formula; system; method; remark; ε(0/-1) − E_VBM, Si₀.₂₅Ge₀.₇₅ [eV]; ε(0/-2) − E_VBM, Si₀.₂₅Ge₀.₇₅ [eV]; ε(-1/-2) − E_VBM, Si₀.₂₅Ge₀.₇₅ [eV]
a Ge dangling bond (backed by two Si and one Ge) with N in place of the Ge near the interface of SiO2 on relaxed Si0.25Ge0.75(001); 0.9 Å into the Si0.25Ge0.75 from interface 1; DFT (r2SCAN); "one site in one model; one charge is only metastable; the same calculation in HSE06 missed its lab check"; 0.58; 0.58; 0.58